First-principles data

| Crystal | Space group | Case | Functional | Remark | Substitutional energy [eV] |
|---|---|---|---|---|---|
| HfZr<sub>2</sub>TaS<sub>8</sub> | C2/m | substitutional Se impurity at the S site (Se<sub>S</sub>) (site 3 of 4), sublattice concentration 1/16 | SG4 | doubtful: it includes the strain energy of another functional's geometry | 0.34 |
| GaAl<sub>3</sub>P<sub>4</sub> | Pmm2 | substitutional Sn impurity at the Al site (Sn<sub>Al</sub>) (site 1 of 2), sublattice concentration 1/12 | DFT-r2SCAN | doubtful | 2.50 |
| LiNbO3-type MgTiO3 | R3c | Sb substituting for Ti, 1 in 8 | DFT-r2SCAN | - | 6.60 |
| CoIrSi<sub>4</sub> | P4/mmm | substitutional Cu impurity at the Ir site (Cu<sub>Ir</sub>), sublattice concentration 1/4 | DFT-r2SCAN | - | 1.82 |
| VIr<sub>2</sub>Zn | P4/mmm | substitutional Cu impurity at the Zn site (Cu<sub>Zn</sub>), sublattice concentration 1/8 | DFT-PBEsol | - | 0.72 |
| ScAg<sub>2</sub>ZnF<sub>7</sub> | Imm2 | substitutional Cd impurity at the Zn site (Cd<sub>Zn</sub>), sublattice concentration 1/4 | SevenNet-0 (machine-learned potential) | - | 0.52 |
| TaGaOCl4 | - | bromine replacing chlorine (Br_Cl) in a sheet, 1 in 16 | r2SCAN+SOC | - | 0.40 |
| monoclinic WO<sub>3</sub> | P2<sub>1</sub>/c | substitutional Se impurity at the W site (Se<sub>W</sub>) (site 2 of 2), sublattice concentration 1/8 | DFT-HSE06 | doubtful: the cell isn't fully relaxed | 9.16 |
| SrNiSi<sub>2</sub> | R-3m | substitutional In impurity at the Si site (In<sub>Si</sub>), sublattice concentration 1/16 | PET-OMat-S (machine-learned potential) | - | 0.93 |
| CaPd<sub>3</sub>Au<sub>2</sub> | P6/mmm | substitutional Cd impurity at the Ca site (Cd<sub>Ca</sub>), sublattice concentration 1/6 | PET-OMAD-S (machine-learned potential) | - | 2.39 |
| L12 Pd3Sn | Pm-3m | Ni substituting for Pd, 1 in 24 | DFT (LDA) | doubtful: it includes the strain energy of another functional's geometry | 0.61 |
| 6H-ZnS | - | substitutional Te impurity at the Zn site (Te<sub>Zn</sub>) (site 2 of 3), sublattice concentration 1/24 | MS-PBEl | doubtful: it includes the strain energy of another functional's geometry | 3.88 |
| Fe<sub>3</sub>Co<sub>2</sub>Pt<sub>3</sub>Ni<sub>4</sub> | Pm | substitutional Cu impurity at the Ni site (Cu<sub>Ni</sub>) (next to 4 Fe, 5 Ni and 3 Pt), sublattice concentration 1/8 | DFT-PBEsol | - | 0.24 |
| URuSi | Pnma | Y substituting for U, 1 in 8 | DFT-PBEsol | doubtful: the cells may be in different spin or electronic states, so their differences needn't come from the stated change | -0.72 |
| GeSi<sub>4</sub> | I4<sub>1</sub>/amd | substitutional Al impurity at the Ge site (Al<sub>Ge</sub>), sublattice concentration 1/10 | DFT-HSE06 | doubtful: it includes the strain energy of another functional's geometry | 1.18 |
| ZrTiSe<sub>4</sub> | P2/m | substitutional C impurity at the Se site (C<sub>Se</sub>) (next to 1 Ti and 2 Zr), sublattice concentration 1/16 | MS-B86bl | doubtful: it includes the strain energy of another functional's geometry | 4.01 |